monoclinic ZrO2 in P2_1/c, point defect Ru_Zr, charge +1, spin 3/2, about C1 symmetry, nucleus: Ru with 6 O at 1.87 to 2.06 Å, part of the defect and with the most spin
functional: r2SCAN on HSE06 geometries
remark: transition-metal guests' couplings missed their lab check; the orbital term is left out, and may be large
A_iso(¹⁰¹Ru): 64.5 MHz
axial component b of the ¹⁰¹Ru hyperfine tensor (A∥ = A_iso + 2b): -1.82 MHz

alpha-Ge, point defect Ru_Ge, at the measured lattice, charge -1, spin 1/2, about C3v symmetry, nucleus: Ru with 4 Ge at 2.34 to 2.37 Å, part of the defect and with the most spin
functional: DFT-HSE06
remark: transition-metal guests' couplings missed their lab check; sensitive to the k-mesh; rough, as it's sensitive to the k-mesh; the orbital term is left out, and may be large
A_iso(¹⁰¹Ru): 14.7 MHz
axial component b of the ¹⁰¹Ru hyperfine tensor (A∥ = A_iso + 2b): -24.7 MHz